{"formula": "AgPtIrO6", "sg": "#163", "case": "calculated at 600 K", "xc": "r2SCAN", "median group velocity of heat-carrying phonons along the direction of highest thermal conductivity [km s⁻¹]": 2.0, "κ-weighted median phonon lifetime for transport along the most conductive direction [ps]": 6.6}
{"formula": "EuAl2S4", "sg": "#66", "case": "calculated at 300 K", "xc": "r2SCAN", "median group velocity of heat-carrying phonons along the direction of lowest thermal conductivity [km s⁻¹]": 1.8, "median relaxation time τ of the heat carriers in the most thermally resistive direction [ps]": 15}
{"formula": "NaNdSe2", "sg": "R-3m", "case": "at 300 K", "xc": "r²SCAN+rVV10", "median group velocity of heat-carrying phonons along the direction of lowest thermal conductivity [km s⁻¹]": 1.1, "median relaxation time τ of the heat carriers in the most thermally resistive direction [ps]": 12}
{"formula": "tetragonal spinel Cu2GeO4", "case": "calculated at 600 K", "xc": "r2SCAN", "median group velocity of heat-carrying phonons along the direction of highest thermal conductivity [km s⁻¹]": 2.8, "κ-weighted median phonon lifetime for transport along the most conductive direction [ps]": 7.5}
{"formula": "GdZnAsO", "sg": "P4/nmm", "case": "at 300 K", "xc": "r2SCAN", "median group velocity of heat-carrying phonons along the direction of highest thermal conductivity [km s⁻¹]": 1.8, "κ-weighted median phonon lifetime for transport along the most conductive direction [ps]": 8.4}
{"formula": "Pb2CdO2Cl2", "sg": "#12", "case": "calculated at 300 K", "xc": "r²SCAN+rVV10", "median group velocity of heat-carrying phonons along the direction of highest thermal conductivity [km s⁻¹]": 1.3, "κ-weighted median phonon lifetime for transport along the most conductive direction [ps]": 9.7}
{"formula": "MnVO4", "sg": "#74", "case": "calculated at 600 K", "xc": "r²SCAN+U", "median group velocity of heat-carrying phonons along the direction of lowest thermal conductivity [km s⁻¹]": 2.6, "median relaxation time τ of the heat carriers in the most thermally resistive direction [ps]": 3.5}
{"formula": "K3Ta3O6(BO3)2", "sg": "#189", "case": "calculated at 300 K", "xc": "r2SCAN", "median group velocity of heat-carrying phonons along the direction of lowest thermal conductivity [km s⁻¹]": 2.2, "median relaxation time τ of the heat carriers in the most thermally resistive direction [ps]": 2.5}